First-principles data

Sn7ZnO8 (Amm2), Cu substituting for Sn (site 2 of 5), 1 in 14 by HSE06+D3(BJ) (remark: doubtful: it includes the strain energy of another functional's geometry) -> substitution energy 1.9 eV
SnGe3Si2N8 (R-3m), B_Si, substitution level 1/4 by r²SCAN -> substitution energy 3.5 eV
Sc4Pt2NiZn (R-3m), Zr substituting for Sc (14-fold site), 1 in 16 by r2SCAN+SOC -> substitution energy 0.5 eV
WHfSi (Pnma), Ge_Si, substitution level 1/8 by LDA (remark: doubtful: it includes the strain energy of another functional's geometry) -> substitution energy 0.6 eV
PdCa4O6 (R-3c), N_O, substitution level 1/24 by r²SCAN -> substitution energy 4.7 eV
Al3InP2Sb2 (Cmm2), Ge_Sb, substitution level 1/8 by HSE06 (remark: doubtful: it includes the strain energy of another functional's geometry) -> substitution energy 1.1 eV
NbTaAsP (Pc), vanadium incorporated on the Ta sublattice (site 1 of 2), substitution level 1/8 by PBEsol -> substitution energy 0.4 eV
fergusonite YNbO4 (C2/c), Ru substituting for Nb, 1 in 4 by SevenNet-0+D3(BJ) (machine-learned potential) -> substitution energy 6.8 eV
AlIn3Sc3N7 (R3m), Ti_Sc (site 1 of 3), substitution level 1/9 by PET-MAD-S 1.6 (machine-learned potential) -> substitution energy 0.4 eV
Nb2AlC MAX phase (P63/mmc), O substituting for C, 1 in 8 by PBEsol -> substitution energy -1.5 eV
Mg4La2AuAg (Amm2), Sn substituting for Mg (next to 2 Ag, 1 Au, 5 La and 4 Mg), 1 in 16 by AM05 (remark: doubtful: it includes the strain energy of another functional's geometry) -> substitution energy -0.7 eV
VRb2F2Cl4 (C2/m), O_Cl (site 1 of 2), substitution level 1/16 by r²SCAN -> substitution energy -0.4 eV
Zn3Hg3SeTe5 (Pm), Au_Hg (site 3 of 3), substitution level 1/6 by SevenNet-0+D3(BJ) (machine-learned potential) -> substitution energy 0.1 eV
In3B2P2As3 (Cm), Si_As (next to 1 B), substitution level 1/9 by MACE-MPA-0 (machine-learned potential) -> substitution energy 0.8 eV
Sr2CaSnTe4 (P2/m), Al substituting for Sn, 1 in 4 by MACE-MPA-0 (machine-learned potential) -> substitution energy 0.6 eV
Ga5Pd2Sr (Immm), Na_Sr, substitution level 1/4 by PET-MAD-S 1.6 (machine-learned potential) -> substitution energy 1.8 eV
Pt2Nb (Immm), Cr_Nb, substitution level 1/9 by PET-OMat-S (machine-learned potential) -> substitution energy 1.4 eV
Ba2ZnO3 (C2/c), Sc substituting for Ba (site 2 of 2), 1 in 8 by r²SCAN -> substitution energy 0.5 eV
Cu2Hf (P6/mmm), Au_Cu, substitution level 1/24 by vdW-DF2 (remark: doubtful: it includes the strain energy of another functional's geometry) -> substitution energy -0.3 eV
Ag2HgGeSe3Te (Cm), Cd substituting for Ag, 1 in 8 by r²SCAN (remark: doubtful) -> substitution energy -0.6 eV
Sc3S4 (P-1), Te_S (5-fold site), substitution level 1/16 by rev-vdW-DF2 (remark: doubtful: it includes the strain energy of another functional's geometry) -> substitution energy 2.1 eV
La4GePTe2 (P2/m), S_P, substitution level 1/4 by r²SCAN -> substitution energy -1.1 eV
InNi2O4 (I41/amd), Mn_Ni, substitution level 1/8 by PBEsol -> substitution energy -2.4 eV
AgAlO2 (P63/mmc), Co substituting for Al, 1 in 8 by r2SCAN+rVV10 -> substitution energy 4.7 eV
SnSSe (P63mc), Ga_Sn, substitution level 1/8 by rVV10 (remark: doubtful: it relaxed to a cell whose proportions differ from the given one's by over 8%) -> substitution energy 0.6 eV
Cu3MnTi8 (P4/mmm), Ni_Cu (site 1 of 2), substitution level 1/12 by PBEsol -> substitution energy -0.5 eV
chalcopyrite AgInSe2 (I-42d), Be substituting for Ag, 1 in 8 by SevenNet-l3i5 (machine-learned potential) -> substitution energy -0.6 eV
Al2ZnTa (P4/mmm), Mo_Ta, substitution level 1/8 by PET-OMat-S (machine-learned potential) -> substitution energy 0.3 eV
diamond cubic Sn, Se_Sn, substitution level 1/32 by MACE-MPA-0 (machine-learned potential) -> substitution energy 0.3 eV
Pb3SSe2 (C2/c), Te_S, substitution level 1/6 by r²SCAN -> substitution energy 0.5 eV
Zn3Ta2O8 (C2/c), P substituting for O (site 4 of 4), 1 in 16 by r²SCAN -> substitution energy 5.6 eV
scheelite-type MoBaO4, Na_Ba, substitution level 1/4 by LDA (remark: doubtful: it includes the strain energy of another functional's geometry) -> substitution energy 6.0 eV